Simulation summary

Formula; Symmetry; Method; Density [g/cm³]; States at Fermi level [per eV per atom]
TiNbRu2; R-3m; PBEsol; 9.61; 1.03